crystal, symmetry, system, theory, remark, result
amorphous indium gallium zinc oxide with an atomic ratio of In:Ga:Zn = 2:1:3, -, "O atom (neighbours Ga at 1.81 Å (which has 4 O), Zn at 2.05 Å (4 O), In at 2.16 Å (6 O)), defect-free, quenched sample 5, 1 eV broadening, energy scale calibrated to ZnO's measured peak", r2SCAN with a full core hole, not checked against measurements; a learned potential made the glass, X-ray absorption cross-section σ at O K-edge peak 1 of 2 0.96 Mb; O K-edge XAS intensity at the top of peak 2 of 2 (as a cross section) 1.01 Mb
gaseous Nb(NtBu)(OH), -, name: (tert-butylimido)(hydroxo)niobium, G0W0@ωB97X-D3(BJ)//ωB97X-D3(BJ), not checked against measurements; a ground state's spin is unsure, "electron binding energy of occupied level 13, numbered downward from the highest with degenerate levels taken together 15.0 eV; electron binding energy of occupied level 14, numbered downward from the highest with degenerate levels taken together 16.4 eV; electron binding energy of occupied level 15, numbered downward from the highest with degenerate levels taken together 17.4 eV; electron binding energy of occupied level 16, numbered downward from the highest with degenerate levels taken together 22.1 eV; electron binding energy of occupied level 17, numbered downward from the highest with degenerate levels taken together 22.3 eV; electron binding energy of occupied level 18, numbered downward from the highest with degenerate levels taken together 26.3 eV"
F dopant at the O site of amorphous In-Ga-O with cation ratio In:Ga = 2:1, -, "at an O site originally bonded to Ga at 1.92 Å, Ga at 1.94 Å, In at 2.06 Å", HISS, a learned potential made the glass; not checked against measurements; one site in one model; includes a lasting rearrangement of the glass, "Fermi level, counted upwards from the conduction band minimum, at which the ion takes two electrons and parts into a neutral O vacancy and a distant ion (charge +1) 0.23 eV"
zinc-blende InP, -, "antisite In on the P sublattice, net spin 0 μB at charge +4 and 1 μB at charge +3", DD-r2SCAN, one charge is never the lowest (negative U), offset ΔQ of the potential energy curve minima for charge states +4 and +3 7.79 amu^½ Å; maximum ionic displacement between the +4 and +3 charge states 0.62 Å
gaseous Ga(tBu)2, -, name: bis(tert-butyl)gallium, binary-encounter-Bethe (BEB) theory on G0W0 levels//ωB97X-D3(BJ), not checked against measurements, electron-impact total ionization cross section (TICS) at 50 eV 26.7 Å²; electron-impact total ionization cross section (TICS) at 70 eV 27.9 Å²; electron-impact total ionization cross section (TICS) at 100 eV 26.9 Å²; electron-impact total ionization cross section (TICS) at 200 eV 21.2 Å²; electron-impact total ionization cross section (TICS) at 500 eV 12.5 Å²; electron-impact total ionization cross section (TICS) at 1000 eV 7.65 Å²
CuInP₂S₆-type monolayer of CuYP₂Se₆, -, uniform polarization reversal at fixed lattice, LDA, not checked against measurements, switching energy barrier 9.7 meV per 10-atom cell
bare TiN(100), -, "surface N atom (bonded to 5 Ti, and to Ta of the adsorbate; 0.1 Å above the adsorbate-free surface's top heavy atom) beside intact adsorbed TaF5, coverage 0.86 per nm²", RPBE ΔSCF on r2SCAN+rVV10 geometries, "its lab check passed, but had no case like this", "N 1s BE (vs. EF, one-point calibration to experiment) 397.64 eV; EB(N 1s) − EB(substrate N 1s) 0.42 eV"
W, "Pm3̄n, no. 223", Liᵢ diffusion, r2SCAN, this method missed its lab check, energy of the highest transition state relative to the substitutional impurity 3.57 eV
amorphous indium gallium zinc oxide with an atomic ratio of In:Ga:Zn = 1:3:6, -, "Ga atom (bonded to 4 O; 3.61 Å from the defect) at interstitial H (charge +1; as a hydroxyl; nearest metals Ga at 2.5 Å, Zn at 2.6 Å, In at 3.0 Å, Zn at 3.0 Å and Zn at 3.1 Å)", LAK on r2SCAN geometries, such values missed their lab check; a learned potential made the glass, gallium-71 quadrupolar coupling C_Q 18.1 MHz
V_O–2F complex near the Si₄O₅N₂/Si(001) interface, -, 0.6 Å into the Si from interface 2, HSE06, one site in one model; a nearby site is lower; a lower state of another sort isn't counted; not checked against measurements, binding energy (positive if bound) relative to 2 separate atoms of interstitial F 5.3 Å into the Si (Fermi level at the VBM of Si) 2.09 eV; binding energy (positive if bound) relative to 2 separate atoms of interstitial F 5.3 Å into the Si (Fermi level at mid-gap of Si) 3.21 eV; binding energy (positive if bound) relative to 2 separate atoms of interstitial F 5.3 Å into the Si (Fermi level at the CBM of Si) 3.50 eV
ZB GaAs, -, "Mo interstitial defect, net spin 2 μB at charge +2 and 1 μB at charge +1", HSE06, -, (1+/2+) charge transition level above the VBM 0.37 eV; (1+/2+) charge transition level below the CBM 0.98 eV
clean (111) surface of copper, -, "Co atom (in C4CoO4; bonded to 4 C, and to 3 Cu of the surface; one of 2 alike) of reacted Co2(CO)8 (split into 2 × C4CoO4 (on Cu)), coverage 1.14 per nm²", r2SCAN ΔSCF on r2SCAN+rVV10 geometries, not checked against measurements; other products may be lower; less sure for a transition metal in a compound, "vacuum-referenced Co 2p3/2 binding-energy shift (work function of the adsorbate-free surface added) vs. gas-phase Co₂(CO)₈ (Co bonded to 5 C and Co) -2.59 eV; cobalt 2p3/2 binding energy shift excluding final-state relaxation (measured from Co with 5 C and one Co as bonded neighbours in Co₂(CO)₈ vapour, aligned to the vacuum level by adding the adsorbate-free work function) -0.42 eV; final-state term of the Co 2p3/2 CLS (ref. Co bound to 5 C and Co in Co₂(CO)₈ gas, adsorbate-free surface WF added) -2.17 eV"
gaseous IrH2Cl, -, name: chlorodihydridoiridium, binary-encounter-Bethe (BEB) theory on G0W0 levels//ωB97X-D3(BJ), not checked against measurements, Maxwellian-averaged ionization rate coefficient at an electron temperature of 2 eV 4.7e-16 m³/s; Maxwellian-averaged ionization rate coefficient at an electron temperature of 3 eV 3.4e-15 m³/s; Maxwellian-averaged ionization rate coefficient at an electron temperature of 5 eV 2e-14 m³/s; Maxwellian-averaged ionization rate coefficient at an electron temperature of 10 eV 9.2e-14 m³/s
a-HfO₂-coated a-In₃GaZn₂O₈, -, model's 20 O atoms bonded to four Hf in the amorphous HfO2 in a stack, PBEsol on HSE06 geometries, atoms' shifts narrowly missed their lab check; one small model of the interface, "mean O 1s chemical shift (initial state) from the average binding energy in the bulk-like region of the amorphous HfO₂ 0.19 eV; minimum initial-state ΔBE(O 1s) vs. mean line in the a-HfO₂ interior -0.24 eV; maximum O 1s binding-energy shift in the initial-state approximation, referenced to the mean in the amorphous HfO₂ interior 0.66 eV"
amorphous Al₂O₃ with 7.2 OH groups/nm², -, "surface O atom (bonded to 2 Al, and to Zn of the adsorbate; 2.2 Å below the adsorbate-free surface's top heavy atom) beside the adsorbed product of the step O-H* + ZnEt2 → O-ZnEt* + C2H6, coverage 0.90 per nm²", r2SCAN ΔSCF on r2SCAN+rVV10 geometries, "its lab check passed, but had no case like this; one small patch, and a learned potential made the glass; the surface is metastable, as it has a lower form; the product may have lower forms", "O 1s BE (vs. E_vac of the adsorbate-free surface, one-point calibration to experiment) 536.12 eV; EB(O 1s) − EB(substrate O 1s) 0.09 eV; initial-state term of ΔEB(O 1s) relative to the substrate line 0.32 eV; screening component of the substrate-referenced oxygen 1s binding-energy shift -0.23 eV"
SiO₂/Si₀.₇₅Ge₀.₂₅(001) strained to Si, -, "Si dangling bond (backed by two Si and one Ge, a model of the Pb1 centre) near the interface, 1.0 Å into the Si0.75Ge0.25 from interface 1, total charge 0, reaction: Si-F → bare Si + F in a nearby bond", HISS, one path at one site in one model; the bonds that change differ from those named; not checked against measurements, forward activation energy 2.44 eV; reverse energy barrier 0.36 eV; ΔE = E_final − E_initial 2.08 eV
Si₂CN₄, "Aea2, no. 41", "W interstitial defect, with the pure elements as reservoirs", r2SCAN with HSE06 band edges, a lower state may be missing; not checked against measurements, formation energy with the Fermi level at midgap 3.17 eV; equilibrium charge state for a mid-gap Fermi level 0.00 e
interface model of orthorhombic Hf₀.₅Zr₀.₅O₂(100) on a-SiO₂, -, O atom (bonded to 2 Hf at 2.07 to 2.39 Å and 2 Zr at 2.21 to 2.26 Å; 2.3 Å from the defect's centre; 5.4 Å into the orthorhombic Hf0.5Zr0.5O2 from the interface) at an O vacancy (charge +2; 4.5 Å into the orthorhombic Hf0.5Zr0.5O2 from the interface) in a stack, PBEsol ΔSCF on HSE06 geometries, atoms' shifts narrowly missed their lab check; one small model of the interface; the alloy is an ordered stand-in, "O 1s XPS shift relative to the mean line of pristine orthorhombic Hf₀.₅Zr₀.₅O₂ 0.57 eV; initial-state effect on the O 1s core-level shift relative to the mean O 1s line of defect-free orthorhombic Hf₀.₅Zr₀.₅O₂ 0.64 eV; core-hole screening contribution to the O 1s BE shift, referenced to the average over interior sites of defect-free o-Hf₀.₅Zr₀.₅O₂ -0.07 eV"
SiO₂ on the Si₃N₄ substrate, -, N atom (bonded to 2 Si at 1.62 to 1.65 Å with an angle of 135°; 3.4 Å from the defect's centre; 2.6 Å into the amorphous Si3N4 from the interface) at a Si dangling bond (backed by two N and one O) with As in place of the Si (charge -1; spin moment 1 μB; 0.1 Å into the amorphous Si3N4 from the interface) in a stack, PBEsol ΔSCF on HSE06 geometries, atoms' shifts narrowly missed their lab check; one small model of the interface; the mean of any spin-split line, N 1s core-level shift with respect to the mean binding energy in the interior of a-Si₃N₄ without the defect -2.18 eV
diamond-cubic Ge, "Fd3̄m, no. 227", "Sn–H complex (Sn_{Ge}–Hᵢ), at the measured lattice, charge -1, C3v symmetry, local vibrational mode: the 2nd highest of 2, a bend or wag of H across its bond to Ge, 2-fold degenerate", PBEsol, the cell may be too small, "harmonic vibrational frequency (64-site supercell, single k-point) 691 cm-1"
MgZn₃Se₄, "P4̄3m, no. 215", "Sn at the Se position, an ordered alloy", DD-RSH-CAM, -, 0–0 transition energy for electron capture starting from charge state +1 1.81 eV; Franck–Condon shift for electron capture at charge +1 0.51 eV; average vibrational quantum for electron capture by a centre of charge +1 21 meV; lower limit of the Huang-Rhys parameter for electron capture at q = +1 23.9; classical energy barrier to non-radiative electron capture by the defect in charge state +1 0.84 eV; vertical emission energy for radiative electron capture by the +1 state 1.30 eV
amorphous indium gallium zinc oxide with an atomic ratio of In:Ga:Zn = 2:3:1, -, "In atom (bonded to 6 O; 3.89 Å from the defect) at an O vacancy holding one H (charge +1; as H on metal; the missing O was bonded to 1 In, 1 Ga and 2 Zn; nearest metals Zn at 1.9 Å, Zn at 2.0 Å, Ga at 2.1 Å, In at 2.4 Å and In at 3.3 Å)", HSE06 on r2SCAN geometries, "such values missed their lab check, which had only other elements; a learned potential made the glass", quadrupole coupling constant C_Q of ¹¹⁵In 244 MHz
the reaction Mo(C6H6)(CO)3* → Mo(cyclo[CCHCHCHCHCH])(CO)3* + H* on Mo(110) precovered with 9.1 CO per nm², -, 1.75 nm² cell, RPBE//rev-vdW-DF2, "the barrier may be too high, as the path starts above the reactants' lowest state; it binds differently on the clean surface", "ΔΔE_TS (covered − clean, each vs. gas phase) 3.53 eV"
Hf-alloyed BaZrO₃ perovskite with 2 Hf on the Zr sublattice per 8 formula units, -, "one quasi-random cell, stress-free, space group Cmcm, pseudocubic axes a ≤ b ≤ c", r2SCAN+rVV10, this method missed its lab check; its symmetry isn't settled, soft TO mode frequency for E ∥ a 109 cm-1; ω_soft (E ∥ b) 109 cm-1; soft TO mode frequency for E ∥ c 115 cm-1; fraction of the a-axis ionic permittivity due to the soft mode 0.11; fraction of the b-axis ionic permittivity due to the soft mode 0.11; fraction of the c-axis ionic permittivity due to the soft mode 0.41